Compound  Functional  Remark  Reaction threshold energy from thermochemistry at 0 K [eV]
dissociative ionization of gaseous Ru(CO)3(NH3) by electron impact to give Ru(CO)2(NH3) + CO⁺ + 2 e⁻  r²SCAN-D4//ωB97X-D3(BJ)  not checked against measurements  15.78